DFT results

When Li2HgAl2S5 in C2, #5 is calculated with r²SCAN, the bulk modulus is 51 GPa.
We ran r²SCAN on the (111) surface of FeNiP in P4/nmm and found that its surface energy is 1.43 J/m2.